inverse perovskite Sc₃InN, -3.6% uniaxial strain along [110] by OFR2 => calculated band gap 0.00 eV
LiMgIrSn in F-43m by HISS => calculated band gap 0.00 eV
rhombohedral NaZnSeH in R3̄m by GGA-PBEsol => calculated band gap 2.04 eV
tetragonal Nb₂MoNi in P4/mmm by M06-SX => calculated band gap 0.00 eV